Calculated properties

amorphous La2Si2O7, Si-on-O antisite defect, mean over sites | HSE06 (remark: this method missed its lab check; a learned potential made the glass; often inside a band) | vertical transition level (0 → -1) relative to the valence band maximum 6.04 eV | unrelaxed charge transition level, energy below E_CBM, 0 → -1 in the 0 geometry -0.32 eV
amorphous SiO2, Cu at an interstitial site, mean over sites | HSE06 (remark: this method missed its lab check; a learned potential made the glass; HSE06 spreads holes too much in silica; often inside a band) | vertical transition level (+1 → +2) relative to the valence band maximum -0.69 eV | unrelaxed charge transition level, energy below E_CBM, +1 → +2 in the +1 geometry 8.19 eV
amorphous HfSiO4, holes trapped by the film itself, mean over sites | HSE06 (remark: this method missed its lab check; a learned potential made the glass; only 1 of 6 sites gave a value) | vertical transition level (+1 → +2) relative to the valence band maximum -0.91 eV | unrelaxed charge transition level, energy below E_CBM, +1 → +2 in the +1 geometry 6.76 eV
amorphous Hf2Si2N2O5, O-on-N antisite defect, mean over sites | HSE06 (remark: this method missed its lab check in oxides; a learned potential made the glass) | vertical transition level (-1 → 0) relative to the valence band maximum 1.58 eV | unrelaxed charge transition level, energy below E_CBM, -1 → 0 in the -1 geometry 2.80 eV